Relaxed structures from a DFT study of Mg on Ga's site next to interstitial H in GaAs (F-43m)

They can include metastable forms and reference structures, such as a clean host or a free molecule. Learned potentials proposed many of the starting structures, and made any amorphous part.

A periodic cell (As108Ga107HMg, charge -2), relaxed in HSE06:
217
Lattice="0 0 -17.0037 17.0042 0 0 0 -17.0043 0" pbc="T T T"
Ga 5.669 -17.001 -17
Ga 11.344 -16.992 -17.001
Ga 14.183 -14.159 -16.999
Ga 16.923 -5.679 -16.955
Ga 5.68 -5.613 -16.978
Ga 2.863 -2.806 -16.987
Ga 8.519 -2.815 -16.997
Ga 0.055 -11.275 -16.938
As 1.548 -9.789 -15.717
As 1.415 -15.581 -15.587
As 7.082 -15.577 -15.584
As 12.761 -15.578 -15.584
As 9.914 -12.75 -15.586
As 4.23 -12.74 -15.573
As 15.599 -12.74 -15.591
As 7.075 -9.911 -15.595
As 12.75 -9.922 -15.584
As 9.914 -7.085 -15.587
As 1.414 -4.252 -15.6
As 7.131 -4.225 -15.563
As 12.751 -4.249 -15.583
As 4.252 -1.387 -15.555
As 9.933 -1.4 -15.581
As 15.586 -1.417 -15.588
As 15.549 -7.102 -15.53
As 4.288 -7.028 -15.533
Ga 2.832 -16.985 -14.154
Ga 8.5 -16.997 -14.17
Ga 5.654 -14.158 -14.176
Ga 11.336 -14.166 -14.171
Ga 17.001 -14.162 -14.169
Ga 2.751 -11.282 -14.224
Ga 8.489 -11.328 -14.178
Ga 14.178 -11.337 -14.169
Ga 0.055 -8.568 -14.231
Ga 5.655 -8.503 -14.161
Ga 11.331 -8.504 -14.173
Ga 2.818 -5.66 -14.154
Ga 8.515 -5.659 -14.156
Ga 0.006 -2.843 -14.178
Ga 5.677 -2.829 -14.168
Ga 11.339 -2.831 -14.168
Ga 14.174 0 -14.17
Ga 14.148 -5.676 -14.146
As 9.92 -15.584 -12.752
As 15.587 -15.587 -12.752
As 12.754 -12.752 -12.754
As 1.417 -12.747 -12.76
As 7.08 -12.75 -12.757
As 4.23 -9.933 -12.766
As 9.914 -9.921 -12.756
As 15.599 -9.915 -12.766
As 1.399 -7.097 -12.762
As 7.088 -7.084 -12.752
As 15.584 -4.251 -12.751
As 1.413 -1.415 -12.752
As 4.252 -15.576 -12.744
As 12.736 -7.091 -12.738
As 4.249 -4.24 -12.748
As 9.931 -4.246 -12.739
As 7.088 -1.409 -12.747
As 12.756 -1.415 -12.75
Ga 5.667 -17 -11.333
Ga 2.826 -14.162 -11.344
Ga 8.499 -14.166 -11.34
Ga 14.171 -14.17 -11.336
Ga 5.654 -11.331 -11.348
Ga 11.336 -11.335 -11.34
Ga 17.001 -11.337 -11.344
Ga 2.834 -8.498 -11.347
Ga 8.5 -8.5 -11.338
Ga 14.183 -8.507 -11.347
Ga 0.002 -5.676 -11.34
Ga 5.665 -5.667 -11.337
Ga 11.34 -5.666 -11.326
Ga 2.834 -2.829 -11.331
Ga 8.502 -2.831 -11.333
Ga 14.175 -2.834 -11.334
Ga -0.001 -0.001 -11.335
Ga 11.336 0.001 -11.335
As 1.416 -15.582 -9.924
As 7.088 -15.587 -9.919
As 12.754 -15.588 -9.918
As 4.252 -12.762 -9.93
As 9.92 -12.754 -9.923
As 15.587 -12.754 -9.919
As 1.415 -9.92 -9.925
As 7.082 -9.922 -9.929
As 12.761 -9.922 -9.928
As 4.249 -7.085 -9.919
As 9.925 -7.088 -9.926
As 15.585 -7.087 -9.919
As 1.417 -4.254 -9.919
As 7.085 -4.248 -9.92
As 12.756 -4.249 -9.915
As 4.251 -1.412 -9.916
As 9.921 -1.416 -9.916
As 15.589 -1.418 -9.916
Ga 2.829 -17 -8.506
Ga -0.001 -14.172 -8.501
Ga 5.667 -14.173 -8.506
Ga 11.336 -14.171 -8.503
Ga 2.832 -11.352 -8.521
Ga 8.5 -11.336 -8.509
Ga 14.174 -11.337 -8.502
Ga 0.006 -8.498 -8.498
Ga 5.669 -8.506 -8.505
Ga 11.344 -8.505 -8.515
Ga 2.834 -5.67 -8.491
Ga 8.515 -5.669 -8.517
Ga 14.173 -5.667 -8.5
Ga 0.002 -2.837 -8.495
Ga 5.659 -2.84 -8.495
Ga 11.338 -2.835 -8.497
Ga 8.5 -0.004 -8.498
Ga 14.172 -0.002 -8.5
As 4.251 -15.59 -7.09
As 9.921 -15.591 -7.086
As 15.589 -15.591 -7.084
As 1.413 -12.754 -7.087
As 7.088 -12.76 -7.093
As 12.756 -12.756 -7.087
As 4.252 -9.952 -7.115
As 9.933 -9.925 -7.102
As 15.586 -9.918 -7.085
As 1.413 -7.086 -7.077
As 7.114 -7.088 -7.115
As 12.745 -7.084 -7.093
As 15.588 -4.259 -7.085
As 4.248 -4.249 -7.077
As 9.916 -4.249 -7.085
As 1.422 -1.41 -7.092
As 7.082 -1.419 -7.083
As 12.757 -1.419 -7.083
Ga 2.834 -14.175 -5.673
Ga 8.502 -14.173 -5.671
Ga 14.175 -14.172 -5.668
Ga 0.006 -11.328 -5.659
Ga 5.677 -11.338 -5.673
Ga 11.339 -11.338 -5.671
Ga 2.863 -8.519 -5.696
Ga 8.519 -8.509 -5.687
Ga 14.163 -8.495 -5.673
Ga 5.679 -5.701 -5.693
Ga 11.334 -5.667 -5.666
Ga 8.489 -2.845 -5.657
Ga 14.18 -2.836 -5.666
Ga 0.002 -0.007 -5.665
Ga 5.659 -0.007 -5.662
Ga 11.338 -0.005 -5.667
Ga 0.025 -5.635 -5.639
Ga 2.794 -2.853 -5.65
As 7.085 -15.587 -4.254
As 12.756 -15.591 -4.253
As 4.249 -12.758 -4.263
As 9.931 -12.767 -4.256
As 15.584 -12.755 -4.251
As 7.131 -9.943 -4.277
As 12.751 -9.923 -4.253
As 4.31 -7.15 -4.345
As 9.915 -7.083 -4.253
As 15.576 -7.087 -4.267
As 12.755 -4.251 -4.251
As 4.248 -1.425 -4.254
As 9.916 -1.417 -4.253
As 1.417 -15.587 -4.248
As 1.414 -9.906 -4.25
As 1.453 -4.278 -4.224
As 7.067 -4.255 -4.247
As 15.588 -1.417 -4.243
Ga 5.68 -8.528 -2.889
Ga 0.025 -2.863 -2.868
Ga 8.515 -16.99 -2.833
Ga 0.002 -14.166 -2.826
Ga 5.665 -14.169 -2.835
Ga 11.34 -14.18 -2.836
Ga 2.818 -11.352 -2.842
Ga 14.148 -11.36 -2.826
Ga 8.515 -11.35 -2.844
Ga 16.923 -8.551 -2.823
Ga 11.333 -8.503 -2.836
Ga 8.485 -5.675 -2.827
Ga 14.177 -5.671 -2.831
Ga 5.679 -2.809 -2.801
Ga 11.334 -2.836 -2.835
Ga 2.834 -0.011 -2.832
Ga 14.173 -0.002 -2.835
Mg 2.927 -5.814 -2.688
As 4.288 -9.974 -1.475
As 4.249 -15.587 -1.417
As 9.925 -15.58 -1.415
As 15.585 -15.587 -1.415
As 7.088 -12.754 -1.419
As 12.736 -12.768 -1.412
As 1.399 -12.744 -1.405
As 15.549 -9.976 -1.4
As 9.914 -9.919 -1.418
As 1.169 -7.102 -1.4
H 4.101 -7.063 -1.439
As 7.059 -7.081 -1.421
As 12.75 -7.086 -1.416
As 4.31 -4.157 -1.352
As 9.915 -4.249 -1.419
As 15.576 -4.235 -1.416
As 1.413 -1.425 -1.416
As 7.114 -1.387 -1.414
As 12.745 -1.409 -1.418
Ga 3.175 -8.053 -0.45
Ga 2.834 -14.159 -0.004
Ga 8.5 -14.168 -0.003
Ga 5.655 -11.345 0.001
Ga 11.331 -11.333 0.001
Ga 8.486 -8.485 -0.017
Ga 14.173 -8.504 0.001
Ga 11.333 -5.667 0
Ga 14.163 -2.829 -0.007
Ga 0.006 -0.004 -0.004

A periodic cell (As108Ga107HMg, charge -1, net moment 1 μB), relaxed in HSE06:
217
Lattice="0 0 -17.0037 17.0042 0 0 0 -17.0043 0" pbc="T T T"
Ga 0.003 -16.994 -16.994
Ga 0 -11.351 -16.99
Ga 14.167 -8.505 -16.999
Ga 5.678 -5.664 -16.995
Ga 11.318 -5.667 -16.988
Ga 8.503 -2.832 -17.002
Ga 5.668 0 -17.002
As 1.42 -15.582 -15.581
As 7.085 -15.587 -15.586
As 12.752 -15.588 -15.586
As 4.251 -12.751 -15.587
As 9.918 -12.754 -15.586
As 15.584 -12.761 -15.579
As 1.418 -9.917 -15.59
As 7.083 -9.92 -15.587
As 12.749 -9.923 -15.583
As 4.256 -7.083 -15.584
As 9.909 -7.089 -15.578
As 15.587 -7.084 -15.589
As 1.416 -4.251 -15.59
As 7.09 -4.247 -15.58
As 12.754 -4.249 -15.589
As 4.252 -1.415 -15.584
As 9.921 -1.416 -15.586
As 15.588 -1.411 -15.583
Ga 0 -14.173 -14.169
Ga 5.667 -14.17 -14.17
Ga 11.336 -14.171 -14.169
Ga 2.834 -11.334 -14.172
Ga 8.502 -11.336 -14.17
Ga 14.169 -11.337 -14.167
Ga 0 -8.502 -14.171
Ga 5.669 -8.502 -14.17
Ga 11.336 -8.503 -14.167
Ga 2.833 -5.667 -14.17
Ga 8.5 -5.668 -14.168
Ga 14.17 -5.668 -14.17
Ga 0.001 -2.834 -14.17
Ga 5.666 -2.833 -14.167
Ga 11.338 -2.835 -14.171
Ga 2.835 -0.002 -14.167
Ga 8.503 -0.001 -14.169
Ga 14.17 0 -14.169
As 4.252 -15.588 -12.753
As 9.919 -15.587 -12.753
As 15.585 -15.583 -12.758
As 1.42 -12.759 -12.761
As 7.085 -12.753 -12.753
As 12.752 -12.754 -12.751
As 4.253 -9.92 -12.757
As 9.919 -9.921 -12.752
As 15.586 -9.919 -12.753
As 1.416 -7.084 -12.752
As 7.09 -7.087 -12.757
As 12.753 -7.086 -12.753
As 15.588 -4.252 -12.752
As 4.249 -4.25 -12.751
As 9.914 -4.249 -12.76
As 1.418 -1.418 -12.751
As 7.085 -1.416 -12.752
As 12.752 -1.415 -12.755
Ga -0.001 -16.995 -11.345
Ga 2.835 -14.171 -11.337
Ga 8.503 -14.17 -11.335
Ga 14.171 -14.172 -11.336
Ga 0.001 -11.349 -11.349
Ga 5.668 -11.336 -11.337
Ga 11.339 -11.334 -11.333
Ga 2.837 -8.504 -11.338
Ga 8.502 -8.503 -11.335
Ga 14.177 -8.496 -11.329
Ga 0.001 -5.668 -11.326
Ga 5.678 -5.669 -11.346
Ga 11.325 -5.667 -11.347
Ga 2.827 -2.841 -11.325
Ga 8.503 -2.834 -11.337
Ga 14.17 -2.832 -11.336
Ga 5.666 -0.003 -11.334
Ga 11.337 -0.001 -11.336
As 1.418 -15.586 -9.922
As 7.085 -15.588 -9.921
As 12.751 -15.586 -9.921
As 4.253 -12.755 -9.922
As 9.92 -12.753 -9.92
As 15.586 -12.757 -9.924
As 1.419 -9.941 -9.944
As 7.086 -9.921 -9.921
As 12.755 -9.917 -9.917
As 4.27 -7.085 -9.938
As 9.918 -7.086 -9.921
As 15.588 -7.084 -9.91
As 1.414 -4.253 -9.905
As 7.087 -4.25 -9.922
As 12.733 -4.25 -9.941
As 4.25 -1.418 -9.918
As 9.918 -1.416 -9.922
As 15.588 -1.399 -9.936
Ga 0 -14.172 -8.504
Ga 5.668 -14.171 -8.504
Ga 11.338 -14.169 -8.502
Ga 2.836 -11.338 -8.505
Ga 8.504 -11.335 -8.502
Ga 14.177 -11.334 -8.5
Ga 0.029 -8.517 -8.519
Ga 5.668 -8.505 -8.504
Ga 11.342 -8.496 -8.497
Ga 2.844 -5.697 -8.507
Ga 8.502 -5.669 -8.503
Ga 14.157 -5.641 -8.514
Ga 5.665 -2.84 -8.499
Ga 11.336 -2.833 -8.504
Ga 16.976 -2.825 -8.505
Ga 2.829 -0.004 -8.498
Ga 8.502 -0.001 -8.504
Ga 14.168 -0.001 -8.503
As 4.253 -15.586 -7.088
As 9.912 -15.581 -7.089
As 15.588 -15.589 -7.086
As 1.416 -12.753 -7.087
As 7.092 -12.76 -7.089
As 12.752 -12.752 -7.086
As 4.271 -9.941 -7.086
As 9.921 -9.92 -7.086
As 15.592 -9.916 -7.096
As 1.467 -7.146 -7.135
As 7.083 -7.084 -7.086
As 12.76 -7.083 -7.09
As 9.92 -4.252 -7.085
As 4.246 -4.247 -7.088
As 15.527 -4.2 -7.131
As 1.422 -1.423 -7.086
As 7.086 -1.416 -7.088
As 12.731 -1.397 -7.085
Ga 5.69 -16.984 -5.668
Ga 11.324 -16.993 -5.67
Ga 2.834 -14.171 -5.669
Ga 8.501 -14.173 -5.668
Ga 14.169 -14.172 -5.67
Ga 11.317 -11.357 -5.663
Ga 5.68 -11.349 -5.67
Ga 17.001 -11.331 -5.672
Ga 2.848 -8.515 -5.693
Ga 8.501 -8.504 -5.671
Ga 14.154 -8.528 -5.654
Ga 5.66 -5.666 -5.671
Ga 11.343 -5.672 -5.67
Mg 0.042 -5.628 -5.706
Ga 8.502 -2.834 -5.669
Ga 14.158 -2.82 -5.691
Ga 0.003 -0.01 -5.67
Ga 2.876 -2.796 -5.641
As 1.417 -15.588 -4.252
As 12.752 -15.588 -4.251
As 4.252 -12.754 -4.251
As 15.585 -12.753 -4.253
As 1.416 -9.917 -4.254
As 7.084 -9.92 -4.251
As 4.242 -7.082 -4.254
As 9.917 -7.085 -4.253
As 7.083 -4.25 -4.252
As 12.752 -4.249 -4.252
As 9.916 -1.414 -4.251
As 15.589 -1.425 -4.252
As 7.093 -15.577 -4.247
As 9.904 -12.766 -4.247
As 12.721 -9.948 -4.25
As 1.492 -4.175 -4.22
As 4.289 -1.376 -4.248
As 15.599 -7.065 -4.118
H 16.74 -5.886 -3.641
Ga 2.838 -17 -2.831
Ga -0.001 -14.171 -2.835
Ga 5.667 -14.169 -2.832
Ga 11.333 -14.175 -2.834
Ga 2.831 -11.333 -2.84
Ga 8.496 -11.339 -2.834
Ga 14.158 -11.346 -2.837
Ga 5.661 -8.496 -2.842
Ga 11.323 -8.514 -2.836
Ga 17.002 -8.545 -2.783
Ga 8.5 -5.668 -2.835
Ga 14.12 -5.669 -2.778
Ga 2.842 -5.633 -2.832
Ga 0.034 -2.827 -2.832
Ga 5.671 -2.829 -2.831
Ga 11.337 -2.835 -2.838
Ga 8.502 0.001 -2.832
Ga 14.176 -0.007 -2.84
As 4.253 -15.583 -1.413
As 9.919 -15.589 -1.414
As 15.586 -15.588 -1.417
As 1.418 -12.754 -1.417
As 7.082 -12.754 -1.415
As 12.747 -12.76 -1.414
As 15.574 -9.953 -1.393
As 4.249 -9.917 -1.419
As 9.911 -9.926 -1.414
As 1.428 -7.081 -1.421
As 7.083 -7.086 -1.418
As 12.714 -7.099 -1.39
As 4.271 -4.248 -1.401
As 9.916 -4.249 -1.416
As 15.59 -4.242 -1.422
As 1.418 -1.397 -1.401
As 7.088 -1.414 -1.413
As 12.755 -1.418 -1.417
Ga 2.835 -14.168 0.001
Ga 8.502 -14.171 0
Ga 14.169 -14.174 0
Ga 5.665 -11.334 -0.002
Ga 11.334 -11.338 0
Ga 2.835 -8.492 -0.003
Ga 8.498 -8.503 0
Ga 0 -5.669 -0.013
Ga 2.836 -2.832 -0.001
Ga 14.182 -2.834 -0.001
Ga 11.339 -0.003 -0.001

A periodic cell (As108Ga107HMg), relaxed in HSE06:
217
Lattice="0 0 -17.0037 17.0042 0 0 0 -17.0043 0" pbc="T T T"
Ga 11.34 -17.002 -17
Ga 2.86 -14.133 -16.993
Ga 17.002 -11.341 -17
Ga 14.133 -2.861 -16.993
Ga 2.862 -2.862 -16.924
Mg 16.74 -16.741 -16.661
As 7.086 -15.585 -15.586
As 12.768 -15.592 -15.589
As 9.92 -12.753 -15.586
As 15.592 -12.768 -15.589
As 4.28 -12.726 -15.586
As 1.417 -9.92 -15.586
As 7.093 -9.91 -15.584
As 12.753 -9.92 -15.586
As 4.249 -7.083 -15.587
As 9.91 -7.093 -15.584
As 15.585 -7.086 -15.586
As 1.392 -4.257 -15.563
As 12.726 -4.28 -15.586
As 7.083 -4.249 -15.587
As 4.257 -1.392 -15.563
As 9.92 -1.417 -15.586
As 1.537 -15.498 -15.496
As 15.498 -1.537 -15.496
Ga 5.673 -14.166 -14.166
Ga 11.345 -14.177 -14.176
Ga 2.84 -11.331 -14.168
Ga 8.506 -11.336 -14.168
Ga 14.177 -11.345 -14.176
Ga 0 -8.504 -14.169
Ga 5.67 -8.499 -14.169
Ga 11.336 -8.506 -14.168
Ga 2.834 -5.672 -14.163
Ga 8.499 -5.67 -14.169
Ga 14.166 -5.673 -14.166
Ga 5.672 -2.834 -14.163
Ga 11.331 -2.84 -14.168
Ga 8.504 0 -14.169
Ga 2.861 -16.979 -14.115
Ga 0.042 -14.139 -14.139
Ga 16.979 -2.861 -14.116
Ga 14.139 -0.042 -14.139
As 9.92 -15.585 -12.754
As 15.592 -15.592 -12.77
As 12.756 -12.756 -12.756
As 7.089 -12.749 -12.751
As 4.255 -9.914 -12.753
As 9.921 -9.921 -12.751
As 15.585 -9.92 -12.754
As 7.085 -7.085 -12.752
As 12.749 -7.089 -12.751
As 9.914 -4.255 -12.753
As 4.25 -4.25 -12.751
As 4.285 -15.578 -12.714
As 1.426 -12.719 -12.719
As 1.415 -7.088 -12.749
As 15.578 -4.285 -12.714
As 1.416 -1.416 -12.746
As 7.088 -1.415 -12.749
As 12.718 -1.426 -12.719
Ga 5.689 -17.002 -11.314
Ga 17 -17 -11.336
Ga 2.84 -14.162 -11.325
Ga 8.507 -14.167 -11.337
Ga 14.177 -14.177 -11.347
Ga -0.001 -11.319 -11.319
Ga 5.671 -11.333 -11.336
Ga 11.339 -11.34 -11.338
Ga 2.837 -8.503 -11.336
Ga 8.503 -8.503 -11.336
Ga 14.167 -8.507 -11.337
Ga 5.669 -5.669 -11.337
Ga 11.333 -5.671 -11.336
Ga 17.002 -5.689 -11.314
Ga 2.833 -2.833 -11.333
Ga 8.503 -2.837 -11.336
Ga 14.162 -2.84 -11.325
Ga 11.319 0.001 -11.319
As 1.417 -15.585 -9.919
As 7.099 -15.581 -9.909
As 12.754 -15.586 -9.922
As 9.922 -12.752 -9.92
As 15.585 -12.754 -9.922
As 4.257 -12.745 -9.913
As 1.421 -9.912 -9.913
As 7.087 -9.918 -9.919
As 12.752 -9.922 -9.92
As 4.254 -7.086 -9.921
As 9.918 -7.087 -9.919
As 15.581 -7.099 -9.909
As 1.418 -4.255 -9.918
As 7.086 -4.254 -9.921
As 12.745 -4.257 -9.913
As 4.255 -1.418 -9.918
As 9.912 -1.421 -9.913
As 15.585 -1.417 -9.919
Ga 2.838 -17.001 -8.507
Ga 8.511 -17.002 -8.503
Ga 0 -14.168 -8.504
Ga 5.673 -14.164 -8.502
Ga 11.34 -14.169 -8.505
Ga 2.838 -11.331 -8.5
Ga 8.505 -11.336 -8.503
Ga 14.169 -11.34 -8.505
Ga 5.67 -8.502 -8.502
Ga 11.336 -8.505 -8.503
Ga 17.002 -8.511 -8.503
Ga 2.837 -5.672 -8.507
Ga 8.502 -5.67 -8.502
Ga 14.164 -5.673 -8.502
Ga 5.672 -2.837 -8.507
Ga 11.331 -2.838 -8.5
Ga 17.001 -2.838 -8.507
Ga 14.168 0 -8.504
As 4.254 -15.583 -7.091
As 9.918 -15.583 -7.091
As 15.586 -15.586 -7.087
As 12.752 -12.753 -7.086
As 1.417 -12.747 -7.09
As 7.087 -12.749 -7.084
As 4.254 -9.916 -7.082
As 9.919 -9.919 -7.086
As 15.583 -9.918 -7.091
As 1.422 -7.101 -7.101
As 7.086 -7.086 -7.085
As 12.749 -7.087 -7.084
As 4.258 -4.258 -7.094
As 9.916 -4.254 -7.082
As 15.582 -4.254 -7.091
As 1.417 -1.417 -7.094
As 7.101 -1.422 -7.101
As 12.747 -1.417 -7.09
Ga 5.702 -16.996 -5.703
Ga 2.836 -14.163 -5.675
Ga 8.506 -14.166 -5.671
Ga 14.169 -14.169 -5.668
Ga -0.001 -11.325 -5.679
Ga 5.67 -11.335 -5.668
Ga 11.337 -11.337 -5.67
Ga 2.835 -8.503 -5.666
Ga 8.503 -8.503 -5.669
Ga 14.166 -8.506 -5.671
Ga 5.67 -5.67 -5.669
Ga 11.335 -5.67 -5.668
Ga 16.996 -5.702 -5.703
Ga 2.838 -2.838 -5.691
Ga 8.503 -2.835 -5.666
Ga 14.163 -2.836 -5.675
Ga 0.002 -0.002 -5.678
Ga 11.325 0.001 -5.679
As 1.408 -15.575 -4.262
As 7.091 -15.584 -4.255
As 12.734 -15.587 -4.27
As 4.252 -12.751 -4.252
As 9.918 -12.75 -4.253
As 15.587 -12.734 -4.27
As 1.418 -9.919 -4.253
As 7.085 -9.917 -4.251
As 12.75 -9.918 -4.253
As 4.254 -7.085 -4.251
As 9.917 -7.085 -4.251
As 15.584 -7.091 -4.256
As 1.427 -4.301 -4.307
As 7.085 -4.254 -4.251
As 12.751 -4.252 -4.252
As 4.301 -1.427 -4.307
As 9.919 -1.418 -4.253
As 15.575 -1.408 -4.262
Ga 2.927 -16.964 -2.939
Ga 16.964 -2.927 -2.939
Ga 8.507 -17.002 -2.836
Ga 14.146 -16.988 -2.844
Ga 5.675 -14.166 -2.837
Ga 11.334 -14.168 -2.837
Ga 16.988 -14.146 -2.844
Ga 2.834 -11.336 -2.832
Ga 8.503 -11.334 -2.836
Ga 14.168 -11.334 -2.837
Ga 5.669 -8.503 -2.834
Ga 11.334 -8.503 -2.836
Ga 17.002 -8.507 -2.836
Ga 2.832 -5.677 -2.833
Ga 8.503 -5.669 -2.834
Ga 14.165 -5.675 -2.837
Ga 5.677 -2.832 -2.833
Ga 11.336 -2.834 -2.832
As 1.613 -1.613 -1.668
As 15.527 -15.528 -1.491
As 4.255 -15.579 -1.416
As 9.921 -15.587 -1.416
As 1.418 -12.751 -1.417
As 7.089 -12.749 -1.418
As 12.724 -12.724 -1.422
As 4.253 -9.917 -1.418
As 9.907 -9.907 -1.419
As 15.587 -9.921 -1.416
As 1.415 -7.089 -1.417
As 7.08 -7.081 -1.419
As 12.749 -7.089 -1.418
As 9.917 -4.254 -1.418
As 15.578 -4.256 -1.416
As 4.245 -4.245 -1.414
As 7.089 -1.416 -1.417
As 12.751 -1.418 -1.417
H 0.611 -0.611 -1.145
Ga 5.674 -17.001 -0.004
Ga 8.505 -14.168 -0.001
Ga 14.147 -14.147 -0.036
Ga 5.686 -11.32 0
Ga 11.319 -11.319 0.001
Ga 2.835 -8.505 0.002
Ga 8.496 -8.496 0
Ga 14.168 -8.505 -0.001
Ga 5.668 -5.668 0.001
Ga 11.319 -5.686 0
Ga 17.001 -5.674 -0.004
Ga 8.505 -2.835 0.002
